## SrCa2(OH)F5 in R-3m
an estimate of Eu²⁺'s light (r2SCAN+U ΔSCF and a learned potential's force constants, scaled to measurement) results
Eu²⁺ 5d-4f PL energy (est.): 2.12 eV

## Ca3Al2Si3O12 in Ia-3d
an estimate of Eu²⁺'s light (r2SCAN+U ΔSCF and a learned potential's force constants, scaled to measurement) results
Eu²⁺ 5d-4f PL energy (est.): 1.60 eV